Calculated properties

1. orthorhombic PrRhBi (space group Pnma, no. 62): DFT (PBE) formation energy per atom -0.70 eV/atom
2. CaPt2O4 (space group P42/mmc): DFT (PBEsol) formation energy per atom -1.26 eV/atom